DFT results

| crystal | symmetry | case | functional | result |
|---|---|---|---|---|
| HfV2O7 | Pa-3 | +2.4% biaxial strain in the (111) plane, other dimensions held | HSE06 | calculated direct band gap 3.962 eV |
| B2 IrAl | - | - | LDA | mean Fermi speed 4.014 10⁵ m/s; intraband plasma frequency ω<sub>p</sub> (isotropic average) 4.422 eV; ⟨ρλ⟩ (orientational average) 22.89 10⁻¹⁶ Ω m² |